| crystal | system | method | remark | result |
|---|---|---|---|---|
| CHCCHCHCHC/Cu(111) adsorption system | - | RPBE//rev-vdW-DF2 | the same calculation in rev-vdW-DF2 missed its lab check | ΔE_form (ref. CH4(g) and H2(g)) 10.54 eV |
| amorphous gallium zinc oxide (Ga:Zn = 2:1 in atomic ratio) with interstitial fluorine | fluoride site at q = -1, F–Ga bond lengths 1.98 and 2.04 Å, Fermi level at the CBM, referenced to ½F2 | HSE06 (relaxed in HSE06) | a learned potential made the glass; not checked against measurements; one site in one model | formation energy at charge -1 -3.27 eV |
| adsorbed cyclo[C(C(C)(CH))CCC(CH3)(O)CHCH] on the Ru(10-11) surface | - | r²SCAN+rVV10//rev-vdW-DF2 | the same calculation in rev-vdW-DF2 missed its lab check | reaction energy to form it from the gases CH4, H2O and H2 10.60 eV |
| Cl_O in amorphous In-Ga-Zn-O (In:Ga:Zn = 1:2:1) | O site originally coordinated by three Zn (1.93, 1.94, 2.01 Å) and one Ga (2.02 Å), EF at the CBM, referenced to ½Cl2 and ½O2 | HISS | a learned potential made the glass; not checked against measurements; one site in one model | formation energy at charge +1 1.26 eV; formation energy at charge -1 3.19 eV |
| SiH2/Ni(111) adsorption system | - | RPBE//rev-vdW-DF2 | the same calculation in rev-vdW-DF2 missed its lab check | ΔE_form (ref. SiH4(g) and H2(g)) -0.85 eV |
| Al2O3/Si(001) interface with a nearby oxygen vacancy | 1.4 Å into the amorphous Al2O3 from interface 1, the upper (001) face of Si against Al2O3, at a site bonded to 2 Al + 1 Si, Fermi level at the VBM of Si, against O2 molecules | HSE06 | one site in one model; not checked against measurements | formation energy of the defect with charge q = +1 4.80 eV |
| HCO on Al/Co-terminated CoAl(110) | - | RPBE//rev-vdW-DF2 | the same calculation in rev-vdW-DF2 missed its lab check | reaction energy to form it from the gases CH4, H2O and H2 1.60 eV |
| cyclo-C(CH2CH3)CH2CH2CHCH_ads at the Al/Ni-terminated NiAl(110) surface | - | optB88-vdW//rev-vdW-DF2 | the same calculation in rev-vdW-DF2 missed its lab check | ΔE_form (ref. CH4(g) and H2(g)) 5.90 eV |
| F on O's site in amorphous InGaZnO4 of low density (5.24 g/cm³) | at an O site originally bonded to Zn at 1.86 Å, Zn at 1.89 Å, In at 2.05 Å, Fermi level at the conduction band minimum, against ½F2 and ½O2 | HISS | a learned potential made the glass; not checked against measurements; one site in one model | formation energy at charge +1 -0.51 eV |
| N on O's site in amorphous Ga-Zn oxide (Ga:Zn = 1:1) | at an O site originally bonded to Ga at 1.88 Å, Ga at 1.88 Å, Ga at 1.97 Å, Fermi level at the conduction band minimum, against ½N2 and ½O2 | r2SCAN | a learned potential made the glass; not checked against measurements, and a related check on crystals missed; a single hole may be bound too weakly; one site in one model | formation energy at charge 0 4.27 eV |
| O vacancy near the interface of SiO2 on the polar faces of 4H-SiC | 4.3 Å into the amorphous SiO2 from interface 2, the C face, (000-1), of 4H-SiC against SiO2, at a site bonded to 2 Si, Fermi level at the VBM of 4H-SiC, against O2 molecules | HISS | one site in one model; not checked against measurements | formation energy of the defect with charge q = 0 6.17 eV |
| CH3CH2C(O)CHCCHCH/Ir(211) adsorption system | - | rev-vdW-DF2 | this method missed its lab check | reaction energy to form it from the gases CH4, H2O and H2 5.11 eV |
| Mo(cyclo[CCHCHCHCHCH]) adsorbed on Mo/N-terminated β-Mo2N(001) | - | RPBE//rev-vdW-DF2 | the same calculation in rev-vdW-DF2 missed its lab check | energy of formation from Mo(s), CH4(g) and H2(g) 8.44 eV |
| CH2CH2OH/Rh(111) adsorption system | - | optB88-vdW//rev-vdW-DF2 | the same calculation in rev-vdW-DF2 missed its lab check | reaction energy to form it from the gases CH4, H2O and H2 1.34 eV |
| CH2NCH(ads) on the mixed Mo–Si termination of tetragonal MoSi2(110) | - | optB88-vdW//rev-vdW-DF2 | the same calculation in rev-vdW-DF2 missed its lab check | reaction energy to form it from the gases CH4, NH3 and H2 2.06 eV |
| interstitial O2 molecule in 3:1:1 amorphous In-Ga-Zn oxide (ratio In:Ga:Zn) | for EF at the CB minimum and a reservoir of O2 gas, at the edge of a void where it settles at charge 0 as triplet O2, one O having zero metal coordination and its partner attached to In at 2.61 Å | HSE06 (relaxed in HSE06) | a learned potential made the glass; not checked against measurements, and a related check on crystals missed; without dispersion; one site in one model | formation energy at charge 0 1.25 eV; formation energy at charge -1 0.84 eV; formation energy at charge -2 0.95 eV |
| N_O in amorphous In-Ga-Zn-O (In:Ga:Zn = 5:1:6) | O site originally coordinated by three Zn (1.94, 1.97, 2.03 Å) and one In (2.10 Å), EF at the CBM, referenced to ½N2 and ½O2 | r2SCAN | a learned potential made the glass; not checked against measurements, and a related check on crystals missed; one site in one model; in a larger cell the conduction band may take its electrons | formation energy at charge -1 4.77 eV |
| N_O defect in a-In-Ga-O (In/Ga = 2/1) | O site originally coordinated by Ga (1.90 Å) and three In (2.14, 2.20, 2.43 Å), EF at the CBM, referenced to ½N2 and ½O2 | HISS | a learned potential made the glass; not checked against measurements, and a related check on crystals missed; a single hole may be bound too weakly; one site in one model | formation energy at charge 0 5.10 eV |
| MoCp2 adsorbed on Mo(111) | - | r²SCAN+rVV10//rev-vdW-DF2 | the same calculation in rev-vdW-DF2 missed its lab check | energy of formation from Mo(s), CH4(g) and H2(g) 8.58 eV |
| Ta(NH3)I2 adsorbate on an ε-TaN(10-11) slab with N termination | - | optB88-vdW//rev-vdW-DF2 | the same calculation in rev-vdW-DF2 missed its lab check; some starts fell apart, so it may be short-lived | energy of formation from Ta(s), HI(g), NH3(g) and H2(g) -5.46 eV |
| O_i in a-In2O3 | site that forms a peroxide in charge state 0, with O–In bond lengths of 2.12 and 2.20 Å for one O and 2.17 and 2.21 Å for the other, EF at the CBM, referenced to ½O2 | HISS | a learned potential made the glass; not checked against measurements, and a related check on crystals missed; one site in one model | formation energy at charge 0 0.92 eV; formation energy at charge -2 -0.33 eV |
| Pt(cod) adsorbed on Pt(111) | cod: 1,5-cyclooctadiene | RPBE//rev-vdW-DF2 | the same calculation in rev-vdW-DF2 missed its lab check | energy of formation from Pt(s), CH4(g) and H2(g) 8.26 eV |
| Co(CH2CHCH) adsorbed on Co/Si-terminated CoSi(100) precovered with 15.4 Si per nm² | 1.17 nm² cell | r²SCAN+rVV10//rev-vdW-DF2 | the same calculation in rev-vdW-DF2 missed its lab check on clean surfaces; the surface itself rearranges; the slab's lower magnetic state isn't used | energy of formation from Co(s), CH4(g) and H2(g) 2.25 eV; coverage-induced change in adsorption energy from the clean surface (positive if weaker) -1.35 eV |
| a-In-Ga-Zn-O (In:Ga:Zn = 1:1:4) containing an O_i defect | at a site where it rests at charge 0 as a peroxide ion, with O bonded to Zn at 2.03 Å, Zn at 2.10 Å, Zn at 2.11 Å, and O bonded to Zn at 1.96 Å, In at 2.26 Å, Fermi level at the conduction band minimum, against ½O2 | HSE06 | a learned potential made the glass; not checked against measurements, and a related check on crystals missed; a single hole may be bound too weakly; one site in one model | formation energy at charge -1 0.38 eV |